DFT results

DFT (r2SCAN) run on antipolar orthorhombic (Pbca) ZrO2 with Si on 12.5% of the cation sites, with the dopants clustered on neighbouring sites, stress-free, Zr28Si4O64 cell (remark: not checked against measurements) finished: min(a_pc, b_pc, c_pc) = 5.014 Å, intermediate pseudocubic lattice constant = 5.065 Å, longest edge of the pseudocubic cell = 5.222 Å
PBEsol on HSE06 geometries run on low quartz (SiO2), Si-site vanadium, charge 0, spin 1/2, about C2 symmetry, nucleus: Si with 4 O at 1.61 to 1.62 Å, 3.18 Å from the atom with the most spin, mean of 2 alike finished: site spin magnetisation (Voronoi-cell integration) = 0.005 electrons
PBEsol (partly with r2SCAN force constants) + T-matrix and Boltzmann transport run on alpha-Al2O3, Fe_Al, charge state 0, 5 unpaired spins, isotropic average (remark: the same calculation in r2SCAN missed its lab check; leaves out scattering by the defect's spin or reorientation) finished: 300 K lattice thermal conductivity at a defect density of 1E17 cm-3 = 36.5 W/(m·K), 300 K lattice thermal conductivity at a defect density of 1E18 cm-3 = 36.4 W/(m·K), lattice heat conductivity for 1 × 10¹⁹ defects per cubic centimeter at 300 K = 35.8 W/(m·K), phononic thermal conductivity at 300 K with 1 × 10²⁰ defects per cubic centimeter = 31.6 W/(m·K), phonon heat conductivity for 1 × 10²¹ defects per cubic centimeter at 300 K = 20.7 W/(m·K)
r2SCAN+rVV10 run on wurtzite AlN doped with 16.7% In on the cation sites, (0001) film, -1% biaxial strain, one Al40In8N48 SQS (remark: this method missed its lab check) finished: ε_∞ perpendicular to c = 4.55, electronic contribution-only relative permittivity ε_∞,33, 3 ∥ c = 4.79
ωB97M-V//ωB97X-D3(BJ) run on gas-phase dissociation Fe(OH)(Me-amd)⁻ (rearranged) → Fe(Me-amd)⁻ + OH, Me-amd: N,N'-dimethylacetamidinato (remark: not checked against measurements) finished: D(0 K) = 4.55 eV
DFT (r2SCAN) run on ordered Hf0.5Zr0.5O2 [Pc], Pt_Hf, total magnetic moment 0 μB for q = -2 and 1 μB for q = -3, metastable configuration at q = -2 (remark: it has rearranged away from the named sites; one charge is never the lowest (negative U); the host also self-traps holes; such values missed their lab check) finished: emission linewidth at 0 K for hole capture by the -3 charge state = 0.49 eV
HSE06 (partly with r2SCAN force constants) + T-matrix and Boltzmann transport run on 3C-SiC [F-43m], Mg_C, defect charge +4, off-center Mg resembling an interstitial next to a vacancy, scattering by free carriers excluded, 1e20 defects per cm³ (remark: the same calculation in r2SCAN missed its lab check on dopants that give free carriers; the defect's scattering is probably a little low; from a small supercell, whose images affect the defect strongly) finished: average phonon-defect relaxation rate 1/τ at 2 THz, force-constant change only = 0.98 ns⁻¹, average phonon-defect relaxation rate 1/τ at 3 THz, force-constant change only = 10 ns⁻¹, average phonon-defect relaxation rate 1/τ at 4 THz, force-constant change only = 230 ns⁻¹, average phonon-defect relaxation rate 1/τ at 6 THz, force-constant change only = 130 ns⁻¹, average phonon-defect relaxation rate 1/τ at 8 THz, force-constant change only = 160 ns⁻¹, average phonon-defect relaxation rate 1/τ at 12 THz, force-constant change only = 150 ns⁻¹
HSE06-D3(BJ)//r2SCAN+rVV10 run on amorphous HfO2 with 6.7 OH per 100 Å² of surface, reaction O-H* + HfCp2Me2 → O-Hf(C5H5)Me2* + CpH (HfCp2Me2 = bis(cyclopentadienyl)dimethylhafnium) at a full inhibitor layer of butanethiol (bound by BuSH + OH* → C4H9S* + H2O; 3.3 per nm²), 1.19 nm² surface unit cell (remark: not checked against measurements; a surface atom is drawn up, over an unknown barrier; one patch of a glass that a learned potential made; the separated products may be too high) finished: reaction energy to the fully separated products, referenced to the separated reactants = 0.83 eV
optB88-vdW//rev-vdW-DF2 run on Ru(PF2)(PF3)2* dissociation into Ru(PF2)(PF3)* and PF3* on Ru(0001) (remark: the same calculation in rev-vdW-DF2 missed its lab check; an earlier saddle may be higher) finished: forward barrier E_a,fwd, referenced to the adsorbed reactant = 0.39 eV
HSE06 on r2SCAN geometries run on amorphous indium gallium zinc oxide with an atomic ratio of In:Ga:Zn = 1:1:4, O atom (neighbours Ga at 1.92 Å (which has 4 O), Ga at 1.98 Å (4 O), Zn at 2.06 Å (4 O), Zn at 2.09 Å (4 O); 1.46 Å from the defect) at an O vacancy (charge +2; the missing O was bonded to 1 In, 1 Ga and 2 Zn; nearest metals Zn at 1.7 Å, Zn at 2.1 Å, Ga at 2.3 Å, In at 2.7 Å and Zn at 3.1 Å) (remark: such values missed their lab check; a learned potential made the glass) finished: ¹⁷O NMR quadrupolar coupling parameter C_Q = 2.24 MHz, quadrupolar asymmetry = 0.66
rev-vdW-DF2//r2SCAN+rVV10 run on amorphous Si3N4 with 4.3 NH2 and 4.3 NH per nm², reaction N-H* + AlMe2(OiPr) → N-AlMe(OiPr)* + CH4 (AlMe2(OiPr) = isopropoxodimethylaluminium), 1.16 nm² cell (remark: not checked against measurements; its edge-sharing tetrahedra may be unusually reactive; one patch of a glass that a learned potential made; the slab has a lower form) finished: ΔE_r for forming the adsorbed products from the non-interacting reactants = -2.28 eV, reaction energy to the fully separated products, referenced to the separated reactants = -2.18 eV, desorption energy of the gaseous by-product = 0.10 eV
PBE0-D3(BJ) run on gas-phase reaction TiCp2Me2 + NH3 → TiCp2Me(NH2) + CH4 finished: transition-state imaginary wavenumber (magnitude) = 1347 cm-1, d(N-H) of the breaking bond in the transition state = 1.294 Å, d(Ti-C) of the breaking bond in the transition state = 2.590 Å, C···H separation in the TS structure for the nascent bond = 1.361 Å, Ti···N separation in the TS structure for the nascent bond = 2.229 Å
r2SCAN+rVV10 run on a free-standing (010) film of 7 cation layers cut from polar orthorhombic (Pca21) ZrO2, polar axis c, bare (remark: not checked against measurements) finished: film-center polar displacement along the bulk polar direction divided by the bulk polar displacement = 103 %, magnitude of the in-plane cation–anion polar displacement at the film center = 0.299 Å, magnitude of the cation off-centring relative to the anions, perpendicular to the surface, at the centre of the film = 0.004 Å
ωB97M-V//ωB97X-D3(BJ) run on the gas-phase dissociative electron attachment e⁻ + MoSF4 → MoSF3 + F⁻ (remark: not checked against measurements) finished: E_th (thermochemical, 0 K) = 0.96 eV
rev-vdW-DF2 run on *Al(CH3)BrCl → *Al(CH3)Cl + *Br on the Al/Sc-terminated Al3Sc(111) facet (remark: this method missed its lab check) finished: forward barrier E_a,fwd, referenced to the adsorbed reactant = 0.07 eV, transition-state energy relative to the gas-phase reactant = -1.78 eV
r2SCAN+rVV10 run on Ti substituting for Si at the coincidence interface of C54 TiSi2(001) with two sheets of graphene, most stable site, one antisite atom per 0.59 nm², matched at 1:4 surface cells, rotated by 0.1°, graphene strained by -2.8% and -3.4%, with a the shortest axis and c the longest (remark: an idealized interface, with no sites tried inside the graphene) finished: shortest Ti-Si bond length at the antisite atom = 2.54 Å, nearest-neighbor Ti-Ti separation around the Ti antisite = 2.88 Å, shortest Ti-C bond length at the antisite atom = 3.09 Å, Ti-antisite Bader charge = 1.17 e, site volume of the Ti antisite atom by Voronoi analysis = 17.5 Å^3
HSE06//r2SCAN+rVV10 run on Si(100)(2×1)-H (one H atop each dimer atom) with 5.1 Cl per nm² substituted for H, removal of one surface atom as SiCl2(g), surface unit cell of 1.18 nm² (remark: not checked against measurements; an upper bound) finished: ΔE_removal at the most favorable site found, with any ligands drawn from the surface = 5.24 eV
ωB97X-D3(BJ) run on gaseous S2F2, name: disulfur difluoride finished: ZPE correction = 0.183 eV
harmonic transition-state theory on rev-vdW-DF2 run on the reaction cyclo[C(CH2CH3)(SiH)CHCHCHCH]* → cyclo[C(CH2CH3)(Si)CHCHCHCH]* + H* on Si-terminated NiSi2(111) (remark: this method missed its lab check on barriers) finished: log10 k_f(200 °C) in s⁻¹ = 4.6, log10 k_f(300 °C) in s⁻¹ = 6.3, log10 k_f(400 °C) in s⁻¹ = 7.5, log10 of the reverse reaction rate per site in s⁻¹ at unit coverages and 300 °C = 7.5
optB88-vdW//rev-vdW-DF2 run on bond scission of adsorbed MoHO2I that gives MoO2I* and H* on molybdenum (110) (remark: the same calculation in rev-vdW-DF2 missed its lab check) finished: forward barrier E_a,fwd, referenced to the adsorbed reactant = 0.38 eV
ωB97M-V/C-PCM//B3LYP-D4 with no outer waters run on substitution step from [Sn(OH)4(H2O)2] + H3PO4 to [Sn(H2PO4)(OH)3(H2O)2] + H2O in water, ligand, in any protonation state: phosphate (remark: not checked against measurements, and ωB97M-V/SMD's mean absolute error on binding constants is 8.1 log units) finished: decadic logarithm of K_eq at 25 °C = 6.9
harmonic transition-state theory on rev-vdW-DF2 run on reaction Ti(N(CH3)2)2(C2H4)Cl* → Ti(N(CH3)2)2Cl* + C2H4* on Al-terminated Al3Ti(110) (remark: this method missed its lab check on barriers; DFT didn't follow the whole path) finished: log10 k_f(200 °C) in s⁻¹ = 6.7, log10 k_f(300 °C) in s⁻¹ = 7.8, log10 k_f(400 °C) in s⁻¹ = 8.6, log10 of the reverse reaction rate per site in s⁻¹ at unit coverages and 300 °C = 5.1
ωB97X-D3(BJ) run on gaseous CrOCl2⁺, doublet, cation of: dichlorooxochromium finished: ZPE correction = 0.179 eV
hybrid DFT (HSE06) run on CrB-type ScSi, r2SCAN-optimized geometry with lattice parameters c < a < b finished: average carrier speed at the Fermi level = 5.92 ×10⁵ m/s
PBE0-D3(BJ)//ωB97X-D3(BJ) run on VOCl3 + SiH2 → VO(SiH2Cl)Cl2 (insertion, gas phase) (remark: the same calculation in ωB97M-V missed its lab check on transition metals' reaction enthalpies; a species has a lower, rearranged form) finished: Δ_rH(298 K) = -228.2 kJ/mol
ωB97M-V//ωB97X-D3(BJ) run on gaseous Si(CH2Ph)F3, name: (benzyl)trifluorosilane (remark: the ion is at best metastable) finished: adiabatic electron affinity E_ea = -0.64 eV
r2SCAN-D4//ωB97X-D3(BJ) run on reactant complex of the gas-phase abstraction Rh(Me-amd)(CO)2 + OH → Rh(CH3NC(CH2)NCH3)(CO)2 + H2O, doublet; Me-amd: N,N'-dimethylacetamidinate (remark: not checked against measurements) finished: enthalpy at 298 K with respect to the infinitely separated reactants = -125.4 kJ/mol
r2SCAN+rVV10 run on bare Rh(111) slab, surface Rh atom (bonded to 9 Rh, and to 2 C of the adsorbate; 0.2 Å above the adsorbate-free surface's top heavy atom) beside intact adsorbed dicobalt hexacarbonyl tert-butylacetylene, areal coverage of 1.01 per square nanometer (remark: at best metastable, as a reacted form is lower) finished: min. Rh-Rh bond distance = 2.72 Å, longest Rh-Rh bond distance = 2.84 Å, distance from Rh to the nearest C atom of the adsorbate = 2.12 Å, longest Rh–C bond length to the adsorbate = 2.14 Å
harmonic transition-state theory on r2SCAN+rVV10//rev-vdW-DF2 run on the reaction Pt(CH3)* + H* → Pt* + CH4* on Pt(111) (remark: the same calculation in rev-vdW-DF2 missed its lab check on barriers; the saddle is only one stage's, and another may be higher; DFT didn't follow the whole path) finished: log10 of the forward rate constant in site⁻¹ s⁻¹ at 200 °C and unit coverages = 6.2, log10 of the forward rate constant in site⁻¹ s⁻¹ at 300 °C and unit coverages = 7.5, log10 of the forward rate constant in site⁻¹ s⁻¹ at 400 °C and unit coverages = 8.4, log10 of the reverse reaction rate per site in s⁻¹ at unit coverages and 300 °C = 11.2
B2GP-PLYP-D3(BJ)//ωB97X-D3(BJ) run on gas-phase dissociation Rh(acac)(CO) → Rh(acac) + CO, acac: acetylacetonato (remark: not checked against measurements; a ground state's spin is unsure) finished: bond cleavage energy at 0 K = 2.52 eV
r2SCAN+rVV10 run on amorphous InGaZnO4 with 6.0 HCl nm⁻² adsorbed on the clean surface, surface unit cell of 1.16 nm² (remark: a rebuilt layer, which a real surface needn't reach; one patch of a glass that a learned potential made) finished: mean Bader charge of lifted surface Zn bonded to 3 Cl from the added atoms, before modification = 1.28 e, final mean Bader charge on lifted surface Zn with 3 bonds to added Cl = 1.21 e, mean intact Zn–O back-bond length prior to modification for a raised surface Zn atom that binds 3 added Cl = 1.895 Å, average length of the remaining back bonds to O on the modified surface, for lifted surface Zn binding 3 added Cl = 1.960 Å
ωB97M-V//ωB97X-D3(BJ) run on gas-phase dissociative ionization e⁻ + TiCpBr3 → TiBr3⁺ + Cp + 2 e⁻ (remark: not checked against measurements) finished: E_th (thermochemical, 0 K) = 11.94 eV